DFT results

| Compound | Space group | System | Functional | Remark | Result |
|---|---|---|---|---|---|
| D03 Fe₃Ge | - | Ag-for-Ge substitution, on 1 of 8 sublattice sites | DFT (PBEsol) | - | energy of substitution 2.48 eV |
| FePt₄ | I4/m, No. 87 | - | DFT (r2SCAN) | - | calculated band-gap energy 0.00 eV |
| chalcopyrite ZnGeP2 | I-42d | Be substituting for Ge, 1 in 10 | hybrid DFT (HSE06) | - | energy of substitution 1.67 eV |
| TaAlSi | - | (0001) film, about 11 Å thick, with In for the outermost Al | DFT (r2SCAN) | - | density of electronic states g(E) within roughly 0.2 eV on either side of the Fermi level 0.430 states/eV per atom |
| CrGaB₂O₆ | R-3, No. 148 | - | DFT (PBEsol) | - | max. atomic spin moment ms 2.804 μ_B |
| LiCaMgSiN₃ | C2/m, No. 12 | - | PET-MAD-S 1.6 (machine-learned potential) | - | atomic volume 11.6 Å^3/atom |
| Y5Te | - | (110) film, about 13 Å thick, with La for the outermost Y | DFT (r2SCAN) | - | density of electronic states g(E) within roughly 0.2 eV on either side of the Fermi level 1.332 states/eV per atom |
| VCoPt14 | P4/mmm | neutral B interstitial, 32-atom cell, from the pure elements | BEEF-vdW | doubtful: it includes the strain energy of another functional's geometry | formation enthalpy 0.29 eV |
| V₁₅W | Cmmm, No. 65 | - | DFT (PBEsol) | - | density of electronic states g(E) within roughly 0.4 eV on either side of the Fermi level 1.561 states/eV per atom |
| AuSnSbTe₃ | P2₁/m, No. 11 | Bi-for-Te substitution (next to 3 Au, 1 Sb and 2 Sn), on 1 of 12 sublattice sites | SCAN+rVV10 | doubtful: it includes the strain energy of another functional's geometry | energy of substitution 0.50 eV |
| RuRhGa₂ | P4/mmm, No. 123 | neutral Rh-site vacancy, 32-atom simulation cell | DFT (r2SCAN) | - | average outward breathing displacement of the defect's nearest neighbours -0.053 angstrom; largest host-atom relaxation distance 0.053 angstrom |
| Sc₂AsSe | P4/mmm, No. 123 | neutral As-site vacancy, 32-atom simulation cell | hybrid DFT (HSE06) | - | density of electronic states g(E) within roughly 0.4 eV on either side of the Fermi level 0.359 states/eV per atom |
| RbIF | - | slab model of the (101) surface, about 8 Å thick, orientation given in the ordered crystal's axes, with sodium in place of the outermost rubidium | DFT (r2SCAN) | - | ionization potential 5.27 eV |
| Pb₂OClI | C2/m, No. 12 | N-for-O substitution, on 1 of 6 sublattice sites | DFT (r2SCAN) | - | length of lattice vector a 6.306 angstrom; unit-cell parameter b 13.55 angstrom; lattice parameter c 6.584 angstrom; mean dopant–neighbour distance over the 4 closest atoms 2.413 angstrom; relative change in mean atomic volume 0.434 % |
| LaHfAu₂Ga₂(11-20) slab | P-6m2, No. 187 | slab thickness = 4.4 Å | DFT (r2SCAN) | - | work function 4.15 eV |
| CdSn₄Se₅(100) slab | I4/m, No. 87 | slab thickness = 14.0 Å | PET-MAD-S 1.6 (machine-learned potential) | - | E_surf 0.30 J m-2 |
| FeF₃ (iron(III) fluoride) | I4₁/amd, No. 141 | Mn-for-Fe substitution, on 1 of 8 sublattice sites | hybrid DFT (HSE06) | - | energy of substitution 0.00 eV |
| ScGaAlInN4 | Pm | - | optB88-vdW | - | calculated band-gap energy 1.67 eV |
| Sr₃Pt₄Ge₂(001) slab | C2/m, No. 12 | slab thickness = 8.5 Å | HSEsol | - | calculated band-gap energy 0.00 eV |
| HfZrZn₄ | F-43m, No. 216 | neutral Zr-site vacancy, 24-atom simulation cell | HISS | - | density of electronic states g(E) within roughly 0.4 eV on either side of the Fermi level 0.569 states/eV per atom |
| K₃InBr₄(100) slab | I4/mmm, No. 139 | slab thickness = 6.5 Å | DFT (PBEsol) | - | E_surf 0.10 J m-2 |
| TiIrGe | Pnma | - | mBEEF | - | density of electronic states g(E) within roughly 0.4 eV on either side of the Fermi level 0.653 states/eV per atom |
| SmScSi(001) slab | I4/mmm, No. 139 | slab thickness = 7.8 Å | DFT (r2SCAN) | - | magnetic moment per atom 1.96 Bohr magnetons per atom |
| Ta4IrC2 | Cmcm | neutral Ta vacancy (4-fold site), 42-atom cell | hybrid DFT (HSE06) | - | density of electronic states g(E) within roughly 0.4 eV on either side of the Fermi level 0.379 states/eV per atom |
| Co₃NiO₈ | R-3m, No. 166 | - | rVV10 | - | elastic stiffness coefficient c13 21.66 GPa; elastic stiffness coefficient c33 57.20 GPa; elastic stiffness coefficient c44 4.70 GPa; max. atomic spin moment ms 0.704 μ_B; Poisson's ratio νH in the Hill approximation 0.310 |
| Zr₄MnRh₃ | P4/mmm, No. 123 | Ta-for-Zr substitution (8-fold site), on 1 of 16 sublattice sites | DFT (PBEsol) | - | energy of substitution 1.05 eV |
| YScCu | I4mm | - | BLYP | - | density of electronic states g(E) within roughly 0.2 eV on either side of the Fermi level 1.383 states/eV per atom; Fermi velocity averaged over the Fermi surface 1.820 10⁵ m/s |
| MgPd₄Sn₂ | R-3m, No. 166 | Pt-for-Pd substitution (5-fold site), on 1 of 16 sublattice sites | r²SCAN+rVV10 | - | density of electronic states g(E) within roughly 0.4 eV on either side of the Fermi level 0.439 states/eV per atom |
| Ca3Cu7MgZn | R3m | - | N12 | - | calculated band-gap energy 0.00 eV |
| Zn₆S₃Se₂Te | Cm, No. 8 | neutral Te-on-Se antisite (site 1 of 2), 36-atom supercell, referenced to the pure elements | hybrid DFT (HSE06) | - | formation enthalpy 0.78 eV |
| Mn2As2O7 | C2/m | - | DFT (r2SCAN) | not the ground state; doubtful: the result may have an error that comes from the set-up or the analysis | max. atomic spin moment ms 4.386 μ_B |
| SrO (strontium oxide) | P6₃/mmc, No. 194 | (10-11) face, slab thickness = 11.9 Å | DFT (r2SCAN) | - | E_surf 1.05 J m-2 |